Computed values

Mn5InAl4 in P4/mmm
functional: MS0
DOS within ~0.2 eV of EF: 0.426 states/eV per atom
spin polarisation near the Fermi level: -35.75 %
largest atomic spin magnetic moment: 2.672 μ_B

Zr2IrCo in R-3m
functional: OFR2
net magnetic moment μ: 0.00 Bohr magnetons per atom